DFT results

a regular As-As bond with added S near the interface of Al2O3 on As-terminated In0.5Ga0.5As(001), 1.2 Å into the In0.5Ga0.5As from interface 1, the upper As-terminated (001) face of In0.5Ga0.5As against Al2O3 by HSE06 (remark: one site in one model; the passivant doesn't stay bonded at the defect; includes a wider rearrangement of the stack; this method missed its lab check) → transition level above valence band of In0.5Ga0.5As (+1/0) 0.17 eV